First-principles data

crystal; system; theory; remark; result
interfacial Sc impurity occupying the Al, Ga or In site in the In0.5Al0.5P-on-In0.5Ga0.5P(001) heterostructure; 1.55×10¹⁴ per cm²; DFT-HSE06; -; "interfacial segregation energy relative to bulk In0.5Ga0.5P -0.02 eV; interfacial segregation energy relative to bulk In0.5Al0.5P -0.03 eV; partition energy in In0.5Al0.5P relative to In0.5Ga0.5P 0.01 eV; band offset shift (In0.5Al0.5P − In0.5Ga0.5P) 0.01 eV"
C_P substitutional defect at the interface between TiN(001) and InP(001); 0.72×10¹⁴ per cm²; DFT-r2SCAN; "the reference site may not be converged; an idealized interface; this method failed its lab check on Si and Ge"; interfacial segregation energy relative to bulk InP -0.69 eV
C54-TiSi2(111)//Si(001) interface, In on Si site; 0.56×10¹⁴ per cm²; DFT-r2SCAN; "a nearly equal site gives another shift; an idealized interface; this method failed its lab check"; "segregation energy relative to bulk silicon -1.24 eV; dopant energy at the interface minus that in bulk C54-TiSi2 -1.62 eV; ΔSBH for electrons (doped − undoped) 0.06 eV"
interfacial As-site N in the In0.5Al0.5As/In0.5Ga0.5As(001) heterostructure; 1.44×10¹⁴ per cm²; DFT-r2SCAN; -; "interfacial segregation energy relative to bulk In0.5Ga0.5As -0.67 eV; interfacial segregation energy relative to bulk In0.5Al0.5As -0.02 eV; partition energy in In0.5Al0.5As relative to In0.5Ga0.5As -0.65 eV; band offset shift (In0.5Al0.5As − In0.5Ga0.5As) 0.02 eV"
Pd in place of Ni at the interface of NiSi(101) on Si(111); 1.95×10¹⁴ per cm²; DFT-r2SCAN; "a nearly equal site gives another shift; an idealized interface; this method failed its lab check"; "interfacial segregation energy relative to bulk NiSi -0.17 eV; ΔSBH for electrons (doped − undoped) -0.02 eV"
Al in place of Si at the interface of SiO2 on Si(001), model with a dimer; 1.69×10¹⁴ per cm²; DFT-r2SCAN; "an idealized interface; this method failed its lab check"; segregation energy relative to bulk silicon -1.04 eV
interfacial arsenic impurity on germanium lattice sites, NiGe(212) on Ge(001); 1.55×10¹⁴ per cm²; DFT-r2SCAN; "the contact is strongly strained; the reference site may not be converged; an idealized interface; this method failed its lab check"; "segregation energy relative to bulk germanium -0.89 eV; interfacial segregation energy relative to bulk NiGe -0.25 eV; impurity energy in bulk NiGe relative to bulk germanium -0.64 eV"
H as an interstitial at the interface of Ti5Si3(0001) on Si(111); 0.49×10¹⁴ per cm²; DFT-r2SCAN; "the contact is strongly strained; an idealized interface; this method failed its lab check"; "segregation energy relative to bulk silicon -1.64 eV; interfacial segregation energy relative to bulk Ti5Si3 0.55 eV"
Na interstitial at the interface between Si0.5Ge0.5 and the Si(001) substrate; 1.69×10¹⁴ per cm²; DFT-r2SCAN; the alloy is an ordered stand-in; "segregation energy relative to bulk silicon -0.22 eV; interfacial segregation energy relative to bulk Si0.5Ge0.5 0.02 eV; impurity energy in bulk Si0.5Ge0.5 relative to bulk silicon -0.24 eV"
Na as an interstitial at the interface of SiO2 on Si0.5Ge0.5(001); 1.62×10¹⁴ per cm²; DFT-r2SCAN; "a nearly equal site gives another shift; a lone dopant may differ; an idealized interface; this method failed its lab check"; interfacial segregation energy relative to bulk Si0.5Ge0.5 -1.95 eV
Y substituting for Ti at the C54-TiSi2(010)/Si(001) interface; 1.35×10¹⁴ per cm²; DFT-HSE06; "the contact is strongly strained; an idealized interface; the same calculation in r2SCAN failed its lab check"; dopant energy at the interface minus that in bulk C54-TiSi2 -1.96 eV
interfacial chlorine interstitial in the CoSi2(001)/Si0.5Ge0.5(001) contact; 0.81×10¹⁴ per cm²; DFT-r2SCAN; "the contact is strongly strained; an idealized interface; this method failed its lab check"; "interfacial segregation energy relative to bulk Si0.5Ge0.5 -0.72 eV; interfacial segregation energy relative to bulk CoSi2 -1.55 eV"
interfacial N-site C in the In0.25Ga0.75N/GaN(0001) heterostructure; 2.85×10¹⁴ per cm²; DFT-r2SCAN; -; "interfacial segregation energy relative to bulk GaN -0.20 eV; interfacial segregation energy relative to bulk In0.25Ga0.75N 0.00 eV; partition energy in In0.25Ga0.75N relative to GaN -0.21 eV"
Be-for-In substitution at the Au/InP interface, Au(001) on InP(001); 0.72×10¹⁴ per cm²; DFT-r2SCAN; "the reference site may not be converged; an idealized interface; this method failed its lab check on Si and Ge"; interfacial segregation energy relative to bulk InP -0.44 eV
interfacial C occupying an Ge-or-Si site in the C49-TiSi2(010)/Si0.5Ge0.5(001) contact; 1.62×10¹⁴ per cm²; DFT-r2SCAN; "another sort of site lies lower; a lone dopant may differ; an idealized interface; this method failed its lab check"; "interfacial segregation energy relative to bulk Si0.5Ge0.5 -0.93 eV; dopant energy at the interface minus that in bulk C49-TiSi2 -0.75 eV; ΔE_part = E_bulk(C49-TiSi2) − E_bulk(Si0.5Ge0.5) -0.18 eV; ΔSBH for electrons (doped − undoped) -0.03 eV"
interfacial arsenic impurity on silicon lattice sites, Er3Si5(0001) on Si(111); 1.3×10¹⁴ per cm²; DFT-r2SCAN; "a lone dopant may differ; an idealized interface; this method failed its lab check"; "segregation energy relative to bulk silicon -0.79 eV; interfacial segregation energy relative to bulk Er3Si5 0.57 eV; impurity energy in bulk Er3Si5 relative to bulk silicon -1.37 eV; ΔSBH for electrons (doped − undoped) 0.00 eV"
SiO2/4H-SiC(0001) interface with B on the Si site; 1.74×10¹⁴ per cm²; DFT-r2SCAN; "an idealized interface; this method failed its lab check"; "dopant segregation energy, 4H-SiC bulk to interface -0.24 eV; dopant-induced potential step at the SiO2/SiC interface (positive when SiO2 bands rise relative to SiC) -0.14 eV"
Pt in place of Ni at the interface of NiSi2(111) on Si(111), type A; 1.95×10¹⁴ per cm²; DFT-HSE06; "an idealized interface; the same calculation in r2SCAN failed its lab check"; "interfacial segregation energy relative to bulk NiSi2 -0.12 eV; ΔSBH for electrons (doped − undoped) 0.00 eV"
Ge segregated at the SiO2/Si(001) interface on the Si site, abrupt interface model; 0.42×10¹⁴ per cm²; DFT-r2SCAN; "an idealized interface; this method failed its lab check"; "segregation energy relative to bulk silicon -0.06 eV; electron potential energy step due to the dopant, SiO2 side minus Si side -0.01 eV"
Cl as an interstitial at the interface of Ge on Si(110); 1.59×10¹⁴ per cm²; DFT-HSE06; another sort of site lies lower; "segregation energy relative to bulk silicon -0.11 eV; segregation energy relative to bulk germanium -0.01 eV; partition energy ΔE_part (in Ge relative to in Si) -0.10 eV"
interstitial O at the C49-TiSi2(131)/Si(111) interface; 1.3×10¹⁴ per cm²; DFT-r2SCAN; "another sort of site lies lower; an idealized interface; this method failed its lab check"; "segregation energy relative to bulk silicon -0.67 eV; dopant energy at the interface minus that in bulk C49-TiSi2 -2.63 eV; redistribution energy of the dopant from bulk Si into bulk C49-TiSi2 1.97 eV; ΔSBH for electrons (doped − undoped) -0.04 eV"
Al impurity on a mixed (Ge,Si) site at the interface between CoSi2(001) and Si0.5Ge0.5(001); 1.62×10¹⁴ per cm²; DFT-r2SCAN; "the contact is strongly strained; an idealized interface; this method failed its lab check"; "interfacial segregation energy relative to bulk Si0.5Ge0.5 -0.99 eV; interfacial segregation energy relative to bulk CoSi2 -0.39 eV; partition energy in CoSi2 relative to Si0.5Ge0.5 -0.60 eV"
indium replacing germanium or silicon at the interface between the Ge layer and the Si0.25Ge0.75(001) substrate; 0.79×10¹⁴ per cm²; DFT-r2SCAN; the alloy is an ordered stand-in; "interfacial segregation energy relative to bulk Si0.25Ge0.75 -0.10 eV; segregation energy relative to bulk germanium 0.03 eV"
S in place of Si at the interface of C54-TiSi2(311) on Si(111); 1.3×10¹⁴ per cm²; DFT-r2SCAN; "the contact is strongly strained; a lone dopant may differ; an idealized interface; this method failed its lab check"; dopant energy at the interface minus that in bulk C54-TiSi2 -0.68 eV
interfacial aluminum impurity on silicon lattice sites, MoSi2(110) on Si(111); 0.49×10¹⁴ per cm²; DFT-r2SCAN; "the contact is strongly strained; an idealized interface; this method failed its lab check"; "segregation energy relative to bulk silicon -1.03 eV; interfacial segregation energy relative to bulk MoSi2 -0.15 eV"
La segregated at the SiO2/Si(110) interface on the Si site, abrupt interface model; 0.8×10¹⁴ per cm²; DFT-r2SCAN; "an idealized interface; this method failed its lab check"; segregation energy relative to bulk silicon -3.12 eV
NiSi2(110)/Si(110) interface with As substituted for Si; 1.59×10¹⁴ per cm²; DFT-r2SCAN; "a nearly equal site gives another shift; an idealized interface; this method failed its lab check"; "segregation energy relative to bulk silicon -0.52 eV; interfacial segregation energy relative to bulk NiSi2 -0.87 eV; impurity energy in bulk NiSi2 relative to bulk silicon 0.35 eV; ΔSBH for electrons (doped − undoped) -0.25 eV"
Hf segregated at the SiO2/Si(001) interface on the Si site, abrupt interface model; 1.69×10¹⁴ per cm²; DFT-r2SCAN; "an idealized interface; this method failed its lab check"; "segregation energy relative to bulk silicon -3.91 eV; electron potential energy step due to the dopant, SiO2 side minus Si side -0.37 eV"
interfacial Be impurity occupying the Al, Ga or In site in the In0.5Al0.5P-on-In0.5Ga0.5P(001) heterostructure; 1.55×10¹⁴ per cm²; DFT-r2SCAN; -; "interfacial segregation energy relative to bulk In0.5Ga0.5P 0.03 eV; interfacial segregation energy relative to bulk In0.5Al0.5P -0.19 eV; partition energy in In0.5Al0.5P relative to In0.5Ga0.5P 0.22 eV"
Bi in place of Si at the interface of Ti5Si3(0001) on Si(111); 1.95×10¹⁴ per cm²; DFT-HSE06; "a nearly equal site gives another shift; the contact is strongly strained; the reference site may not be converged; this method puts another site lower; an idealized interface; the same calculation in r2SCAN failed its lab check"; "segregation energy relative to bulk silicon -1.27 eV; interfacial segregation energy relative to bulk Ti5Si3 -1.04 eV; impurity energy in bulk Ti5Si3 relative to bulk silicon -0.23 eV"
interstitial Ni at the SiO2/Si(001) interface, graded model; 1.69×10¹⁴ per cm²; DFT-r2SCAN; "an idealized interface; this method failed its lab check"; "segregation energy relative to bulk silicon -0.18 eV; electron potential energy step due to the dopant, SiO2 side minus Si side -0.01 eV"
interfacial N-site As in the Al0.25Ga0.75N/GaN(0001) heterostructure; 2.85×10¹⁴ per cm²; DFT-r2SCAN; -; "interfacial segregation energy relative to bulk GaN -0.02 eV; interfacial segregation energy relative to bulk Al0.25Ga0.75N -0.37 eV; partition energy in Al0.25Ga0.75N relative to GaN 0.35 eV; band offset shift (Al0.25Ga0.75N − GaN) -0.20 eV"